Computed values

HSE06 ΔSCF on r²SCAN geometries predicts that a Zn atom (neighbours O at 1.87, 1.91, 1.98 and 2.04 Å; nearest metal Zn at 2.83 Å) in amorphous InGaZnO4 (quenched sample no. 7, free of defects) (remark: not checked against measurements; a learned potential made the glass) has a core-level Zn 2p binding-energy shift (relative to its element's mean in the defect-free film) of -0.26 eV.

r²SCAN ΔSCF predicts that a Zn atom (with a share of the trapped electrons; neighbours O at 1.93, 2.01 and 2.22 Å; nearest metal Ga at 2.37 Å; 4.56 Å from the defect) at an O vacancy holding one H (charge -1; as H on metal; the missing O was bonded to 3 In and 1 Ga; nearest metals In at 1.8 Å, In at 2.4 Å, Ga at 2.6 Å, In at 3.5 Å and In at 3.6 Å) in amorphous In-Ga-Zn-O (In:Ga:Zn = 2:1:1) (remark: not checked against measurements; a learned potential made the glass; it may ionize in a larger cell; metals trap two of the electrons, and in HSE06 such forms are almost never as stable as charge +1; includes a lasting rearrangement of the glass; without the cell's charged background, about 0.2 eV higher per unit of positive charge) has a core-level Zn 2p binding-energy shift (relative to its element's mean in the defect-free film) of -0.23 eV.